Calculated properties

r2SCAN run on Y6Se5S (space group C2/m) finished: D_calc = 5.64 g cm⁻³, formation energy ΔEcp relative to the most competing phases = -3 meV/atom, energy of cohesion = 5.42 eV per atom, electronic DOS g(EF) = 0.30 per eV per atom
r2SCAN+rVV10 run on Zr3AsTe3 (space group P63/m) finished: D_calc = 6.04 g cm⁻³, formation energy ΔEcp relative to the most competing phases = 20 meV/atom, energy of cohesion = 5.22 eV per atom, electronic DOS g(EF) = 0.52 per eV per atom
r2SCAN0 run on Ag8Bi7OsF32 (space group C2/m) finished: D_calc = 7.23 g cm⁻³
r2SCAN+rVV10 run on BaCa2Pt (space group Cmcm) finished: D_calc = 4.96 g cm⁻³, formation energy ΔEcp relative to the most competing phases = 45 meV/atom, energy of cohesion = 3.75 eV per atom, electronic DOS g(EF) = 0.51 per eV per atom
r2SCAN run on Ca2ZnP2 (space group Cmc21) finished: D_calc = 3.14 g cm⁻³, formation energy ΔEcp relative to the most competing phases = -65 meV/atom, energy of cohesion = 3.64 eV per atom
r2SCAN+rVV10 run on HoHCl2 (space group P63/mmc) finished: D_calc = 5.15 g cm⁻³, formation energy ΔEcp relative to the most competing phases = -47 meV/atom
r2SCAN+rVV10 run on ScGeSe (space group P4/nmm) finished: D_calc = 5.61 g cm⁻³, formation energy ΔEcp relative to the most competing phases = 117 meV/atom, energy of cohesion = 4.86 eV per atom, electronic DOS g(EF) = 0.36 per eV per atom
r2SCAN+rVV10 run on TbAs3Se6 (space group P21/m) finished: D_calc = 5.73 g cm⁻³, formation energy ΔEcp relative to the most competing phases = 33 meV/atom
r2SCAN+rVV10 run on ZnSnSbP (space group Cc) finished: D_calc = 5.30 g cm⁻³, formation energy ΔEcp relative to the most competing phases = 24 meV/atom, energy of cohesion = 3.01 eV per atom
r2SCAN+rVV10 run on ABBF (space group R3) finished: D_calc = 2.06 g cm⁻³, formation energy ΔEcp relative to the most competing phases = -14 meV/atom, energy of cohesion = 5.03 eV per atom
r2SCAN run on Hf4CN (space group I41md) finished: D_calc = 12.95 g cm⁻³, formation energy ΔEcp relative to the most competing phases = 38 meV/atom, energy of cohesion = 7.35 eV per atom, electronic DOS g(EF) = 0.42 per eV per atom
r2SCAN+rVV10 run on Sc4Sb2O (space group I4/mmm) finished: D_calc = 5.27 g cm⁻³, formation energy ΔEcp relative to the most competing phases = 85 meV/atom, energy of cohesion = 5.22 eV per atom, electronic DOS g(EF) = 0.54 per eV per atom
r2SCAN run on Zr4C3N (space group R-3m) finished: D_calc = 6.70 g cm⁻³, formation energy ΔEcp relative to the most competing phases = 7 meV/atom, energy of cohesion = 7.58 eV per atom, electronic DOS g(EF) = 0.14 per eV per atom
r2SCAN run on V2RhIr5 (space group P4/mmm) finished: D_calc = 17.59 g cm⁻³, formation energy ΔEcp relative to the most competing phases = 14 meV/atom, energy of cohesion = 6.82 eV per atom, electronic DOS g(EF) = 0.43 per eV per atom
r2SCAN run on Sr2Sn (space group Pnma) finished: D_calc = 4.25 g cm⁻³, formation energy ΔEcp relative to the most competing phases = -65 meV/atom, energy of cohesion = 3.02 eV per atom [experiment: density 4.29 g/cm³ (NiSiTi type, X-ray diffraction)]
r2SCAN+U run on Sr16Co7GeTe8O48 (space group P-1) finished: D_calc = 5.98 g cm⁻³, formation energy ΔEcp relative to the most competing phases = 37 meV/atom